We ran DFT (PBE) on NbCoPb in F-43m and found that its minimum optical phonon frequency ω_min at the Γ point (imaginary modes negative) is 173.4 cm^-1.

We ran CHGNet 0.3.0 (machine-learned potential) on CsK3Cl4 in Pm-3m and found that its minimum optical phonon frequency ω_min at the Γ point (imaginary modes negative) is 29.58 cm^-1.

When YOI in P4/nmm (on the lattice of LaOI) is calculated with PBE+D3(BJ), the minimum optical phonon frequency ω_min at the Γ point (imaginary modes negative) is 37.57 cm^-1, the mean electronic dielectric constant ε_∞ is 4.701, the isotropically averaged refractive index n(λ → ∞) is 2.168 and the n_e − n_o is -0.216.

We ran DFT (PBE) on GeSi3 in P2/m and found that its minimum optical phonon frequency ω_min at the Γ point (imaginary modes negative) is 75.96 cm^-1.

When fluorite-type CoSi2 (-2.25% biaxial strain in the (111) plane) is calculated with GFN1-xTB (tight binding), the minimum optical phonon frequency ω_min at the Γ point (imaginary modes negative) is 317.7 cm^-1.

We ran r2SCAN meta-GGA on LuIn3 in Pm-3m and found that its minimum optical phonon frequency ω_min at the Γ point (imaginary modes negative) is 85.03 cm^-1.

When a sheet of Bi2Se3 (+3% biaxial strain in its plane) is calculated with PET-MAD-S 1.6 (machine-learned potential), the minimum optical phonon frequency ω_min at the Γ point (imaginary modes negative) is 32.85 cm^-1.

When B3 AlSb (-2.4% biaxial strain in the (001) plane) is calculated with r2SCAN meta-GGA, the minimum optical phonon frequency ω_min at the Γ point (imaginary modes negative) is 322.7 cm^-1.